Calculated properties

## ordered Na0.5Li0.5Ge in C2/c, #15
HSE06@PBE results
theoretical band gap: 0.6 eV